Simulation summary

Task: estimate the transition-state theory on RPBE with r2SCAN+rVV10's prefactor result for a single adatom of Au at a step of type A (square microfacet) on Cu(111) (remark: the same calculation in r2SCAN+rVV10 missed its lab check on barriers; the prefactor is assumed, and may be tenfold off).
Answer: rate per path of descending the step by exchange (25 °C) 540000 s⁻¹, rate per path of descending the step by exchange (100 °C) 1e+07 s⁻¹, rate per path of descending the step by exchange (250 °C) 2.8e+08 s⁻¹ and rate per path of descending the step by exchange (400 °C) 1.8e+09 s⁻¹

Q: What does transition-state theory on PBEsol give for a single Ru adatom at a square-microfaceted A step of Ru(0001) whose edge has Cu in every third site (remark: the same calculation in r2SCAN+rVV10 missed its lab check on barriers; the added element's arrangement is assumed; the prefactor is assumed, and may be tenfold off)?
A: The rate per path of descending the step by exchange (25 °C) is 7300 s⁻¹, the rate per path of descending the step by exchange (100 °C) is 400000 s⁻¹, the rate per path of descending the step by exchange (250 °C) is 3.9e+07 s⁻¹ and the rate per path of descending the step by exchange (400 °C) is 4.9e+08 s⁻¹.

Task: estimate the transition-state theory on RPBE with r2SCAN+rVV10's prefactor result for a single Mo adatom at a close-packed step, with In in every second site of its edge, of Mo(110) (remark: the same calculation in r2SCAN+rVV10 missed its lab check on barriers; the adatom is metastable, as it's lower once it enters or rearranges the surface; the added element's arrangement is assumed; the prefactor is assumed, and may be tenfold off).
Answer: rate per path of descending the step by exchange (25 °C) 7.2 s⁻¹, rate per path of descending the step by exchange (100 °C) 1400 s⁻¹, rate per path of descending the step by exchange (250 °C) 580000 s⁻¹ and rate per path of descending the step by exchange (400 °C) 1.6e+07 s⁻¹